DFT results

According to revPBE, LiMg2Pt (R-3m) (at a (111) biaxial strain of +2%) has a density of electronic states g(E) within roughly 0.4 eV on either side of the Fermi level of 0.359 states/eV per atom.
According to r2SCAN, a tungsten-on-antimony substitution in famatinite-type Cu3SbSe4 (substituted fraction x = 1/4) has a density of electronic states g(E) within roughly 0.4 eV on either side of the Fermi level of 0.289 states/eV per atom.